Relaxed structures from a DFT study of the ligand transfer F* + CH3OH → OCH3* + HF, which hands OCH3 to a top Ga atom (originally bonded to 3 F and 2 O) on fluorinated β-Ga2O3(010), with 11.6 F per nm²

They can include metastable forms and reference structures, such as a clean host or a free molecule. Learned potentials proposed many of the starting structures, and made any amorphous part.

A slab (CF32Ga48H4O57), relaxed in r2SCAN+rVV10 with the first 48 atoms held:
142
Lattice="11.595 0 0 -2.9132 11.8541 0 0 0 25" pbc="T T F"
F 0.421 1.846 6.002
F 6.207 1.847 6.006
F 2.45 10.017 6.001
F 8.243 10.016 6
F 1.438 5.93 6.186
F 7.235 5.929 6.186
F 4.337 5.929 6.371
F 10.134 5.93 6.371
Ga 0.072 5.023 7.224
Ga 5.868 5.022 7.224
Ga 2.802 6.839 7.224
Ga 8.6 6.838 7.224
F 1.545 0.019 7.572
F 7.342 0.02 7.572
Ga 1.18 1.976 7.566
Ga 6.975 1.976 7.567
O 1.456 3.825 7.609
F 4.438 3.794 7.647
O 7.253 3.825 7.608
F 10.237 3.793 7.646
O 1.418 8.035 7.608
O 7.216 8.034 7.609
F -1.565 8.067 7.646
F 4.232 8.066 7.645
Ga 1.692 9.885 7.566
Ga 7.489 9.884 7.566
F 1.327 11.842 7.574
F 7.126 11.844 7.573
O 0.003 5.939 8.832
O 2.871 5.923 8.832
O 5.801 5.938 8.832
O 8.669 5.922 8.832
O 2.711 2.022 8.922
O 8.508 2.022 8.923
Ga 2.882 4.02 8.894
Ga 8.68 4.019 8.893
Ga -0.009 7.841 8.893
Ga 5.79 7.84 8.894
O 0.161 9.838 8.921
O 5.959 9.839 8.92
Ga 4.268 1.071 9.055
Ga 10.066 1.071 9.054
O 0.104 1.823 9.086
O 5.9 1.823 9.087
O 2.77 10.037 9.085
O 8.567 10.038 9.085
Ga -1.396 10.79 9.053
Ga 4.402 10.79 9.053
Ga -0.034 4.848 10.319
Ga 5.766 4.845 10.317
Ga 2.905 7.015 10.318
Ga 8.712 7.012 10.32
O 4.159 3.969 10.373
O 9.957 3.968 10.374
O -1.282 7.899 10.374
O 4.512 7.892 10.374
O 1.54 3.848 10.469
O 7.335 3.844 10.469
O 1.339 8.023 10.471
O 7.133 8.007 10.466
O 4.265 0.078 10.613
O 10.065 0.057 10.586
Ga 1.344 1.857 10.563
Ga 7.132 1.853 10.563
Ga 1.529 10.02 10.567
Ga 7.329 9.999 10.558
O -1.394 11.801 10.585
O 4.412 11.796 10.584
O 0.061 5.884 11.85
Ga 2.988 4.076 11.882
Ga 8.781 4.071 11.89
O 5.862 5.862 11.861
O 2.811 5.992 11.86
O 8.608 5.985 11.857
Ga -0.105 7.802 11.892
Ga 5.69 7.775 11.886
O 2.793 2.086 11.997
O 8.591 2.082 11.978
O 0.085 9.792 11.99
O 5.883 9.765 11.98
Ga 10.162 1.079 12.126
O 0.17 1.965 12.079
O 5.969 1.951 12.084
O 2.689 9.929 12.092
O 8.503 9.883 12.074
Ga -1.494 10.777 12.123
Ga 4.313 10.772 12.123
Ga 4.362 1.07 12.196
O 4.214 4.121 13.383
O 10.017 4.119 13.375
Ga 5.858 4.847 13.39
Ga 0.043 4.886 13.383
Ga 2.811 7.023 13.381
Ga 8.617 6.99 13.392
O -1.348 7.739 13.366
O 4.459 7.733 13.367
O 1.596 3.931 13.507
O 7.421 3.91 13.521
O 7.058 7.933 13.527
O 1.251 7.955 13.519
O 1.45 0.007 13.612
Ga 1.445 1.907 13.561
Ga 7.252 1.893 13.555
Ga 7.228 9.938 13.551
Ga 1.432 9.987 13.595
O 4.379 11.846 13.612
O 7.222 11.839 13.611
O 4.333 0.041 13.743
F -0.111 2.148 14.808
F 5.749 2.142 14.783
O 8.682 2.099 14.833
Ga 3.063 3.99 14.84
O -0.003 9.744 14.842
F 3.003 9.664 14.769
F 8.779 9.702 14.806
O 2.838 2.143 14.858
Ga 8.928 3.952 14.88
F 0.09 5.936 14.885
F 2.779 5.939 14.87
F 5.884 5.912 14.886
F 8.586 5.921 14.879
Ga -0.268 7.902 14.88
Ga 5.542 7.882 14.879
O 5.822 9.729 14.851
Ga 10.063 0.9 15.219
Ga -1.399 10.938 15.215
Ga 4.443 10.918 15.216
Ga 4.252 0.98 15.4
F 3.015 11.75 16.098
F 8.649 11.849 16.071
F -0.139 11.831 16.279
F 5.822 11.846 16.266
F 9.526 4.087 16.515
F 3.652 4.17 16.52
F 4.824 7.733 16.464
F -0.997 7.753 16.459
H 4.074 2.773 17.018
O 4.457 1.859 17.134
H 6.516 2.26 17.208
C 5.7 1.989 17.875
H 5.901 1.032 18.344
H 5.548 2.759 18.628

A slab (CF32Ga48H4O57), relaxed in r2SCAN+rVV10 with the first 48 atoms held:
142
Lattice="11.595 0 0 -2.9132 11.8541 0 0 0 25" pbc="T T F"
F 0.421 1.846 6.002
F 6.207 1.847 6.006
F 2.45 10.017 6.001
F 8.243 10.016 6
F 1.438 5.93 6.186
F 7.235 5.929 6.186
F 4.337 5.929 6.371
F 10.134 5.93 6.371
Ga 0.072 5.023 7.224
Ga 5.868 5.022 7.224
Ga 2.802 6.839 7.224
Ga 8.6 6.838 7.224
F 1.545 0.019 7.572
F 7.342 0.02 7.572
Ga 1.18 1.976 7.566
Ga 6.975 1.976 7.567
O 1.456 3.825 7.609
F 4.438 3.794 7.647
O 7.253 3.825 7.608
F 10.237 3.793 7.646
O 1.418 8.035 7.608
O 7.216 8.034 7.609
F -1.565 8.067 7.646
F 4.232 8.066 7.645
Ga 1.692 9.885 7.566
Ga 7.489 9.884 7.566
F 1.327 11.842 7.574
F 7.126 11.844 7.573
O 0.003 5.939 8.832
O 2.871 5.923 8.832
O 5.801 5.938 8.832
O 8.669 5.922 8.832
O 2.711 2.022 8.922
O 8.508 2.022 8.923
Ga 2.882 4.02 8.894
Ga 8.68 4.019 8.893
Ga -0.009 7.841 8.893
Ga 5.79 7.84 8.894
O 0.161 9.838 8.921
O 5.959 9.839 8.92
Ga 4.268 1.071 9.055
Ga 10.066 1.071 9.054
O 0.104 1.823 9.086
O 5.9 1.823 9.087
O 2.77 10.037 9.085
O 8.567 10.038 9.085
Ga -1.396 10.79 9.053
Ga 4.402 10.79 9.053
Ga -0.035 4.849 10.319
Ga 5.766 4.846 10.318
Ga 2.905 7.015 10.319
Ga 8.711 7.012 10.321
O 4.159 3.97 10.372
O 9.957 3.969 10.373
O -1.283 7.899 10.374
O 4.513 7.891 10.375
O 1.54 3.849 10.468
O 7.335 3.844 10.469
O 1.339 8.023 10.471
O 7.133 8.007 10.467
O 4.264 0.077 10.612
O 10.066 0.056 10.586
Ga 1.345 1.857 10.561
Ga 7.133 1.852 10.564
Ga 1.53 10.019 10.568
Ga 7.329 9.999 10.558
O -1.394 11.801 10.584
O 4.412 11.796 10.586
O 0.062 5.885 11.849
Ga 2.988 4.077 11.882
Ga 8.781 4.07 11.888
O 5.862 5.862 11.862
O 2.811 5.992 11.861
O 8.608 5.985 11.858
Ga -0.106 7.801 11.893
Ga 5.689 7.775 11.887
O 2.794 2.086 11.994
O 8.591 2.081 11.978
O 0.086 9.79 11.991
O 5.883 9.765 11.983
Ga 10.162 1.079 12.126
O 5.97 1.95 12.085
O 0.17 1.964 12.076
O 2.69 9.93 12.093
O 8.503 9.882 12.074
Ga -1.494 10.775 12.121
Ga 4.314 10.775 12.127
Ga 4.363 1.07 12.193
O 4.216 4.121 13.379
O 10.021 4.117 13.365
Ga 5.861 4.847 13.392
Ga 0.045 4.886 13.382
Ga 2.812 7.018 13.385
Ga 8.616 6.986 13.395
O -1.348 7.737 13.37
O 4.458 7.732 13.368
O 1.599 3.933 13.505
O 7.423 3.91 13.522
O 7.058 7.933 13.529
O 1.253 7.954 13.522
O 1.454 0.007 13.608
Ga 1.445 1.909 13.555
Ga 7.251 1.896 13.561
Ga 7.227 9.937 13.552
Ga 1.436 9.984 13.596
O 4.38 11.849 13.617
O 7.226 11.839 13.612
O 4.334 0.039 13.739
F -0.108 2.146 14.806
F 5.731 2.145 14.777
O 8.684 2.101 14.835
Ga 3.072 3.985 14.84
O -0.001 9.744 14.846
F 3.002 9.669 14.769
F 8.779 9.701 14.806
O 2.834 2.142 14.852
Ga 8.943 3.948 14.879
F 0.094 5.938 14.883
F 2.78 5.933 14.876
F 5.884 5.915 14.886
F 8.584 5.913 14.883
Ga -0.264 7.901 14.881
Ga 5.539 7.883 14.88
O 5.82 9.729 14.852
Ga 10.067 0.903 15.218
Ga -1.398 10.937 15.208
Ga 4.448 10.924 15.226
Ga 4.259 0.989 15.383
F 3.033 11.747 16.116
F 8.667 11.851 16.072
F -0.129 11.828 16.282
F 5.847 11.841 16.267
F 9.653 4.09 16.469
F 3.717 4.158 16.503
F 4.818 7.735 16.465
F -0.978 7.756 16.468
H 4.212 2.79 17.045
O 4.543 1.852 17.107
H 4.64 0.249 18.372
C 4.23 1.254 18.384
H 3.153 1.22 18.535
H 4.716 1.845 19.157

A slab (CF31Ga48H3O57), relaxed in r2SCAN+rVV10 with the first 48 atoms held:
140
Lattice="11.595 0 0 -2.9132 11.8541 0 0 0 25" pbc="T T F"
F 0.421 1.846 6.002
F 6.207 1.847 6.006
F 2.45 10.017 6.001
F 8.243 10.016 6
F 1.438 5.93 6.186
F 7.235 5.929 6.186
F 4.337 5.929 6.371
F 10.134 5.93 6.371
Ga 0.072 5.023 7.224
Ga 5.868 5.022 7.224
Ga 2.802 6.839 7.224
Ga 8.6 6.838 7.224
F 1.545 0.019 7.572
F 7.342 0.02 7.572
Ga 1.18 1.976 7.566
Ga 6.975 1.976 7.567
O 1.456 3.825 7.609
F 4.438 3.794 7.647
O 7.253 3.825 7.608
F 10.237 3.793 7.646
O 1.418 8.035 7.608
O 7.216 8.034 7.609
F -1.565 8.067 7.646
F 4.232 8.066 7.645
Ga 1.692 9.885 7.566
Ga 7.489 9.884 7.566
F 1.327 11.842 7.574
F 7.126 11.844 7.573
O 0.003 5.939 8.832
O 2.871 5.923 8.832
O 5.801 5.938 8.832
O 8.669 5.922 8.832
O 2.711 2.022 8.922
O 8.508 2.022 8.923
Ga 2.882 4.02 8.894
Ga 8.68 4.019 8.893
Ga -0.009 7.841 8.893
Ga 5.79 7.84 8.894
O 0.161 9.838 8.921
O 5.959 9.839 8.92
Ga 4.268 1.071 9.055
Ga 10.066 1.071 9.054
O 0.104 1.823 9.086
O 5.9 1.823 9.087
O 2.77 10.037 9.085
O 8.567 10.038 9.085
Ga -1.396 10.79 9.053
Ga 4.402 10.79 9.053
Ga -0.031 4.85 10.323
Ga 5.766 4.852 10.324
Ga 2.905 7.009 10.325
Ga 8.702 7.01 10.323
O 4.161 3.972 10.373
O 9.957 3.974 10.375
O -1.286 7.887 10.374
O 4.51 7.889 10.373
O 1.541 3.848 10.472
O 7.339 3.852 10.47
O 1.332 8.008 10.469
O 7.13 8.014 10.472
O 4.263 0.06 10.589
O 10.064 0.062 10.589
Ga 1.343 1.856 10.562
Ga 7.142 1.858 10.559
Ga 1.531 10.002 10.559
Ga 7.329 10.004 10.563
O -1.393 11.797 10.59
O 4.407 11.799 10.588
Ga 2.994 4.073 11.891
Ga 8.788 4.082 11.893
O 0.067 5.865 11.869
O 5.864 5.878 11.865
O 2.807 5.985 11.866
O 8.605 5.995 11.869
Ga -0.117 7.778 11.892
Ga 5.675 7.789 11.893
O 2.796 2.084 11.983
O 8.592 2.09 11.981
O 0.08 9.77 11.981
O 5.876 9.776 11.984
Ga 4.369 1.082 12.132
Ga 10.165 1.088 12.129
O 0.178 1.964 12.083
O 5.97 1.968 12.071
O 2.702 9.891 12.071
O 8.494 9.897 12.085
Ga -1.493 10.773 12.131
Ga 4.303 10.78 12.133
O 4.233 4.117 13.364
O 10.028 4.11 13.372
Ga 0.07 4.851 13.402
Ga 5.863 4.871 13.401
Ga 2.811 6.985 13.407
Ga 8.603 7.01 13.402
O -1.355 7.748 13.37
O 4.439 7.746 13.372
O 1.627 3.899 13.544
O 7.422 3.921 13.526
O 1.254 7.939 13.533
O 7.046 7.963 13.547
O 1.461 0.007 13.621
O 7.256 0.02 13.617
O 10.127 0.003 13.62
Ga 1.464 1.906 13.563
Ga 7.248 1.92 13.551
Ga 1.421 9.938 13.551
Ga 7.207 9.958 13.565
O 1.423 11.84 13.616
F -0.1 2.145 14.813
O 2.908 2.086 14.841
O 8.67 2.111 14.848
F 5.704 2.17 14.778
O -0.006 9.749 14.838
F 2.957 9.732 14.788
F 8.769 9.724 14.815
O 5.763 9.777 14.843
Ga 3.171 3.935 14.886
Ga 8.942 3.961 14.882
F 0.089 5.937 14.881
F 2.794 5.899 14.887
F 8.585 5.923 14.879
F 5.884 5.954 14.881
Ga -0.272 7.901 14.883
Ga 5.512 7.924 14.888
Ga 4.292 0.875 15.237
Ga 10.064 0.917 15.227
Ga -1.389 10.947 15.23
Ga 4.379 10.985 15.246
F -0.003 0.009 16.084
O 5.805 0.022 16.19
F 8.74 0.012 16.285
F -0.055 11.849 16.28
F 3.924 4.066 16.457
F 9.639 4.092 16.477
F -0.999 7.765 16.463
F 4.789 7.778 16.469
H 6.587 1.634 17.286
C 6.084 0.682 17.457
H 5.138 0.844 17.976
H 6.712 0.037 18.066

A slab (CF32Ga48H4O57), relaxed in r2SCAN+rVV10 with the first 48 atoms held:
142
Lattice="11.595 0 0 -2.9132 11.8541 0 0 0 25" pbc="T T F"
F 0.421 1.846 6.002
F 6.207 1.847 6.006
F 2.45 10.017 6.001
F 8.243 10.016 6
F 1.438 5.93 6.186
F 7.235 5.929 6.186
F 4.337 5.929 6.371
F 10.134 5.93 6.371
Ga 0.072 5.023 7.224
Ga 5.868 5.022 7.224
Ga 2.802 6.839 7.224
Ga 8.6 6.838 7.224
F 1.545 0.019 7.572
F 7.342 0.02 7.572
Ga 1.18 1.976 7.566
Ga 6.975 1.976 7.567
O 1.456 3.825 7.609
F 4.438 3.794 7.647
O 7.253 3.825 7.608
F 10.237 3.793 7.646
O 1.418 8.035 7.608
O 7.216 8.034 7.609
F -1.565 8.067 7.646
F 4.232 8.066 7.645
Ga 1.692 9.885 7.566
Ga 7.489 9.884 7.566
F 1.327 11.842 7.574
F 7.126 11.844 7.573
O 0.003 5.939 8.832
O 2.871 5.923 8.832
O 5.801 5.938 8.832
O 8.669 5.922 8.832
O 2.711 2.022 8.922
O 8.508 2.022 8.923
Ga 2.882 4.02 8.894
Ga 8.68 4.019 8.893
Ga -0.009 7.841 8.893
Ga 5.79 7.84 8.894
O 0.161 9.838 8.921
O 5.959 9.839 8.92
Ga 4.268 1.071 9.055
Ga 10.066 1.071 9.054
O 0.104 1.823 9.086
O 5.9 1.823 9.087
O 2.77 10.037 9.085
O 8.567 10.038 9.085
Ga -1.396 10.79 9.053
Ga 4.402 10.79 9.053
Ga -0.035 4.849 10.319
Ga 5.766 4.846 10.318
Ga 2.905 7.015 10.319
Ga 8.711 7.012 10.321
O 4.159 3.97 10.372
O 9.956 3.969 10.373
O -1.283 7.899 10.374
O 4.513 7.891 10.374
O 1.54 3.849 10.469
O 7.335 3.844 10.469
O 1.339 8.023 10.471
O 7.133 8.007 10.467
O 4.264 0.077 10.612
O 10.066 0.056 10.586
Ga 1.345 1.857 10.561
Ga 7.133 1.852 10.564
Ga 1.53 10.019 10.568
Ga 7.329 9.999 10.558
O -1.394 11.8 10.584
O 4.412 11.796 10.585
O 0.062 5.885 11.849
Ga 2.988 4.077 11.882
Ga 8.781 4.07 11.889
O 5.862 5.862 11.862
O 2.811 5.992 11.861
O 8.608 5.985 11.858
Ga -0.106 7.801 11.893
Ga 5.689 7.775 11.887
O 2.794 2.085 11.993
O 8.591 2.081 11.978
O 0.086 9.79 11.992
O 5.883 9.765 11.982
Ga 10.162 1.079 12.126
O 5.97 1.95 12.084
O 0.17 1.964 12.076
O 2.69 9.93 12.092
O 8.503 9.882 12.074
Ga -1.494 10.775 12.121
Ga 4.314 10.775 12.127
Ga 4.363 1.07 12.192
O 4.216 4.121 13.38
O 10.021 4.117 13.365
Ga 5.861 4.847 13.392
Ga 0.045 4.885 13.382
Ga 2.812 7.018 13.385
Ga 8.617 6.986 13.395
O -1.348 7.738 13.371
O 4.458 7.732 13.368
O 1.599 3.933 13.505
O 7.423 3.91 13.522
O 7.059 7.933 13.529
O 1.253 7.954 13.522
O 1.454 0.007 13.608
Ga 1.444 1.909 13.554
Ga 7.25 1.895 13.56
Ga 7.227 9.937 13.552
Ga 1.436 9.984 13.596
O 4.38 11.848 13.617
O 7.226 11.839 13.611
O 4.334 0.039 13.738
F -0.108 2.146 14.805
F 5.732 2.145 14.776
O 8.684 2.101 14.834
Ga 3.072 3.985 14.841
O 0 9.745 14.846
F 3.002 9.668 14.768
F 8.78 9.701 14.806
O 2.833 2.142 14.851
Ga 8.943 3.948 14.879
F 0.094 5.938 14.883
F 2.781 5.933 14.877
F 5.884 5.915 14.886
F 8.585 5.913 14.883
Ga -0.263 7.901 14.881
Ga 5.54 7.883 14.881
O 5.821 9.729 14.853
Ga 10.066 0.903 15.218
Ga -1.398 10.937 15.208
Ga 4.449 10.924 15.225
Ga 4.258 0.99 15.382
F 3.034 11.748 16.115
F 8.667 11.851 16.072
F -0.13 11.829 16.282
F 5.846 11.843 16.268
F 9.65 4.09 16.47
F 3.712 4.156 16.505
F 4.819 7.735 16.465
F -0.977 7.755 16.469
O 4.542 1.85 17.106
H 4.207 2.786 17.052
H 4.647 0.228 18.344
C 4.26 1.241 18.385
H 3.188 1.228 18.573
H 4.786 1.809 19.149
